Q: What does HISS give for MgHgSe2 (Pmn21)?
A: The average volume per atom is 25 Å³ per atom.

Q: What does PET-OMAD-S (machine-learned potential) give for ordered Sr0.5Ca0.5O (P4/mmm) (6 GPa)?
A: The average volume per atom is 14 Å³ per atom.

Task: estimate the r2SCAN meta-GGA result for Mn3FeNi2Al6 (Cmmm) (remark: doubtful).
Answer: average volume per atom 13 Å³ per atom

Q: What does PET-OMat-S (machine-learned potential) give for Rb4Li2BiSb (Amm2) (uniaxial [001] strain of +1.5%)?
A: The average volume per atom is 42 Å³ per atom.

Task: estimate the GGA-PBEsol result for HfTa3Rh4 (Cm).
Answer: average volume per atom 16 Å³ per atom

Task: estimate the r2SCAN meta-GGA result for Na3H2F (I4/mmm).
Answer: average volume per atom 13 Å³ per atom

Task: estimate the r2SCAN meta-GGA result for Hf2N2Se (P6_3/mmc).
Answer: average volume per atom 15 Å³ per atom

Task: estimate the AM05 result for Sc3ZrCu2 (P4/mmm) (ε_biax = +2.4% in the (001) plane).
Answer: average volume per atom 19 Å³ per atom

Task: estimate the GGA-PBEsol result for K3TlF4 (Pm-3m).
Answer: average volume per atom 19 Å³ per atom

Task: estimate the GGA-PBEsol result for La2S2Te (Immm).
Answer: average volume per atom 35 Å³ per atom

Q: What does r2SCAN+rVV10 give for InFeF6 (P-1) (uniaxial [11-20] strain of -0.5%)?
A: The average volume per atom is 13 Å³ per atom.

Task: estimate the r2SCAN meta-GGA result for ordered In0.25Al0.5Ga0.25As0.25P0.75 (Pm).
Answer: average volume per atom 22 Å³ per atom

Q: What does GGA-PBEsol give for SrB2PtO6 (R-3) (4 GPa)?
A: The average volume per atom is 11 Å³ per atom.

Task: estimate the HSE06 hybrid DFT result for BeZn2Se2Te (P3m1).
Answer: average volume per atom 23 Å³ per atom

Task: estimate the r2SCAN+rVV10 result for Ti4Ni4In2BiSb (I-4).
Answer: average volume per atom 17 Å³ per atom

Task: estimate the rMS-RPBEl result for MgZr2Sn (P4/mmm).
Answer: average volume per atom 22 Å³ per atom